formula, case, method, remark, result
hydrogenated amorphous silicon carbonitride (SiCN:H) with 39% H (modelled as Si36N22C28H54), "reaction Si-C + HF → Si-F + H-C of one molecule with one Si-C bond, at one 1.92 Å bond picked for a low transition state, with the attacked Si bonded to 2 N and 2 C, and the leaving C to 1 H and 3 Si at angles of 93°, 102° and 146° to the bond, in the product", r2SCAN+rVV10, the glass is a bond-switching model, Bader charge on the attacked Si atom 3.02 e; net atomic charge of the leaving C from Bader analysis -1.46 e; q_Bader(F of the molecule) -0.87 e; Bader charge on the transferred H atom 0.06 e
organosilicate glass (SiCOH) with two methyl groups to three Si (modelled as Si27C18O45H54), "reaction Si-CH3 + NH3 → Si-NH2 + CH4 of one molecule with one Si-CH3 bond, at one 1.84 Å bond picked as typical, with the attacked Si bonded to 3 O and 1 C, and the leaving C to 3 H and 1 Si at angles of 109°, 111° and 113° to the bond, at the transition state", r2SCAN+rVV10, the glass is a bond-switching model, Bader charge on the attacked Si atom 3.19 e; net atomic charge of the leaving C from Bader analysis -0.51 e; q_Bader(N of the molecule) -1.49 e; Bader charge on the transferred H atom 0.36 e